Simulation summary

According to r²SCAN+rVV10, a loss peak (mostly the C-H stretch of CH3 bonded to Ru and Si; the higher in wavenumber of 2 such) in the infrared difference spectrum (after less before, reacting groups only, field normal to the surface, 20 cm-1 line width) of the step Cl* + SiMe3* → SiMe3Cl (earlier: SiMe3Cl dissociates at its bond to Cl) on bare Ru(0001) (1.0 nm² cell) (remark: such values missed their lab check in r2SCAN+rVV10; the product may have lower forms) has a harmonic vibrational wavenumber ν̃ of 3023 cm^-1.
At the scalar-relativistic r²SCAN level, a pair of neutral B and Nb atoms in vacuum (lowest-energy state found, zero impact parameter, as a function of c.m. collision energy) (remark: not checked against measurements) shows a minimum internuclear distance at a collision energy of 1000 eV of 0.3775 Å and a minimum internuclear distance at a collision energy of 3000 eV of 0.2332 Å.